Computed values

r²SCAN gives orthorhombic PbSiGe₂ [Amm2] a mean atomic volume of 26.1 Å3/atom.